First-principles data

LAK on r2SCAN geometries gives an O atom (bonded to 2 Ga; 3.48 Å from the defect) at interstitial H (charge -1; as H on metal; nearest metals Zn at 1.6 Å, Zn at 1.7 Å, In at 3.2 Å, In at 3.4 Å and Zn at 3.4 Å) in amorphous InGaZnO4 of low density (5.53 g/cm³) (remark: such values missed their lab check; a learned potential made the glass; usually not the lowest form at this charge) a ¹⁷O quadrupolar coupling constant C_Q of 4.54 MHz.